Computed values

Crystal; Case; Theory; Remark; Energy relative to AbC AbA stacking [meV per unit cell]; Interlayer spacing between the facing atomic planes [Å]
parallel bilayer of H-WTe2 on SnS2 midway between AbC AbA and AbC BcB stacking; bottom-up stacking notation, uppercase anions, strained into a commensurate 1×1 cell; rev-vdW-DF2; "not checked against measurements; rough, as the gap is nearly or fully closed; sensitive to the choice of valence shells"; 15.41; 3.291